{"compound": "Cs5CuAs2", "space_group": "R-3m", "method": "r²SCAN+D3(BJ)-ATM", "electron effective mass m* [mₑ]": 0.44}
{"compound": "VSe2H", "system": "ultrathin sheet", "method": "r2SCAN", "electron affinity χ [eV]": 4.4}
{"compound": "Ba2AuSe", "space_group": "Pmmn", "system": "(100) surface, 9.1 Å film", "method": "HSEsol", "vacuum work function [eV]": 2.4}
{"compound": "BaMg6Ag4", "space_group": "P-6m2", "system": "neutral Mg-site vacancy (11-fold site), 33-atom host supercell", "method": "r²SCAN+SOC", "N(E) within ~0.4 eV of EF [states/eV per atom]": 0.499}
{"compound": "Sc2InN3", "space_group": "P4/mmm", "system": "S replacing N (next to 1 In and 5 Sc), site fraction 1/24", "method": "rMS-RPBEl", "calculated largest energy gap near the Fermi level [eV]": 0.335, "calculated ε(lowest unoccupied) − ε(highest occupied) [eV]": 0.000}
{"compound": "ScZrPd4Ga2", "space_group": "P-6m2", "system": "neutral interstitial Zr, supercell size: 32 atoms, reference: pure elements", "method": "PBEsol", "ΔEf [eV]": 0.2}
{"compound": "SrZrPd2 (110) surface", "space_group": "P4/mmm", "system": "d_slab = 9.6 Å", "method": "r²SCAN+SOC", "remark": "doubtful: it includes the strain energy of another functional's geometry", "surface energy γ [J m⁻²]": 0.9}
{"compound": "La2FeRhGe4", "space_group": "Pm", "method": "PBEsol", "calculated band gap [eV]": 0.0}
{"compound": "In2Ga2BAs5 (100) surface", "space_group": "I-4m2", "system": "d_slab = 7.9 Å", "method": "optB88-vdW", "remark": "doubtful: it includes the strain energy of another functional's geometry", "surface energy γ [J m⁻²]": 0.6}
{"compound": "V3GaO8", "space_group": "P1", "system": "Se substituting for O (site 6 of 8), 1 in 24", "method": "r2SCAN", "M_tot per cell [μB]": 6}
{"compound": "Ba2SrMg", "space_group": "P4/mmm", "method": "SevenNet-0 (machine-learned potential)", "VRH shear modulus G [GPa]": 6.09, "Hill-averaged Young's modulus [GPa]": 15.93, "elastic stiffness c11 [GPa]": 22.87, "elastic stiffness c12 [GPa]": 7.47, "elastic stiffness c13 [GPa]": 11.19, "elastic stiffness c33 [GPa]": 19.32}
{"compound": "SiN2", "space_group": "Pa-3", "system": "Cd replacing Si, site fraction 1/16", "method": "LDA", "M_tot per cell [μB]": 1.907, "maximum site-projected spin moment [μB]": 0.235}